We ran r²SCAN+rVV10 on La-substituted Pbca Hf0.5Zr0.5O2 (antipolar orthorhombic), La/(all cations) = 6.25%, compensating O vacancy site fraction = 1.56% (clamped to the polar phase's (111) plane at +1% biaxial strain, in its own lowest orientation, one quasi-random Hf15Zr15La2O63 cell) and found that its Bader charge of La (average) is 2.14 e, its Bader charge of Hf (average) is 2.73 e, its Bader charge of Zr (average) is 2.68 e and its Bader charge of O (average) is -1.36 e.

We ran r²SCAN+rVV10 on Pca2₁ HfO2 with 6.25% La on cation sites, compensated by vacancies on 1.56% of O sites ((001) film at +3% biaxial strain, one quasi-random Hf30La2O63 cell) and found that its Bader charge of La (average) is 2.15 e, its Bader charge of Hf (average) is 2.73 e and its Bader charge of O (average) is -1.37 e.